Calculated properties

compound	symmetry	case	method	remark	result	experiment
Sn2AgNi3Sb	Cm, monoclinic	(100)-plane biaxial strain: +3%	r²SCAN+rVV10	-	mean atomic volume 17.4 Å³/atom	-
delafossite CuLaO2	R-3m, rhombohedral	-	MS1	-	theoretical band gap 2.87 eV	-
Tl2Hf5N3	R-3m, rhombohedral	-	PET-OMat-S (machine-learned potential)	-	Voigt–Reuss–Hill shear modulus 76.75 GPa; Young's modulus E in the Hill approximation 196.9 GPa; c11 262.9 GPa; c12 86.88 GPa; c13 112.4 GPa; c33 210.3 GPa	-
barium iron tantalate (Ba2FeTaO6)	Fm-3m, cubic	P4/mmm configuration, 100% heteroatomic pairs	PET-OMat-S (machine-learned potential)	not the ground state	mean atomic volume 13.8 Å³/atom	-
SmSF	P4/nmm, tetragonal	P = 8 GPa	GGA-PBEsol	-	cell parameter a 3.760 Å; c-axis lattice parameter 6.675 Å; D_calc 7.090 g/cm³; average nearest-neighbour interatomic distance 2.535 Å; shortest center-to-vertex distance in the Sm coordination polyhedron 2.419 Å; largest Sm–ligand distance in the first coordination shell 2.419 Å	SmSF (PbFCl type, P4/nmm) at ambient pressure: a = 3.87, c = 6.88 Å (X-ray powder diffraction); SmSF (tetragonal PbFCl type, P4/nmm) at ambient pressure: density 6.49 g/cm³ (X-ray density)
YO2	Fm-3m, cubic	-	MACE-MPA-0 (machine-learned potential)	-	E_form -2.86 eV atom⁻¹	-
krypton (Kr)	Fm-3m, cubic	+3% biaxial strain in (111), no Poisson relaxation	rVV10	-	theoretical band gap 6.70 eV	unstrained Kr (solid, Fm-3m): band gap 11.7 eV (20 K, optical absorption)
ordered BaCaHgAs0.5P0.5Bi	Cm, monoclinic	-	MACE-MPA-0+D3(BJ) (machine-learned potential)	without LO-TO splitting	highest optical phonon frequency at Γ 226 1/cm	-
Cs2HI	P4/mbm, tetragonal	(001)-plane biaxial strain: +0.5%	AM05	-	theoretical smallest direct gap 3.009 eV	-
ZnTi2O4	Cmcm	-	r²SCAN	-	spectral reflectance at 589 nm 40.12 %; optical constant n at 589 nm 1.252; Im(ñ) at 589 nm 1.814; optical constant n at 193 nm 2.351; Im(ñ) at 193 nm 1.036	-
ordered Hg0.2Mg0.8S	I-4, tetragonal	-	revTPSS	-	theoretical smallest direct gap 2.561 eV	-
SiN2	Pa-3, cubic	(001)-plane biaxial strain: +1.2%	mBJ	-	theoretical smallest direct gap 6.915 eV	-